{"compound": "NdP5", "space_group": "P21/m", "system": "(001) surface, 10.4 Å film", "method": "N12", "remark": "doubtful: the result may owe much to the strain of another method's geometry", "work function [eV]": 4.4}